compound, symmetry, method, lattice parameter a [Å], c lattice constant [Å], crystallographic density Dx [g/cm³], average nearest-neighbor distance [Å], experiment
GdScO3, P63/mmc, GGA-PBEsol, 3.593, 12.23, 6.076, 2.102, "GdScO3 (perovskite, Pnma): density = 6.638 g/cm³ (from unit-cell volume)"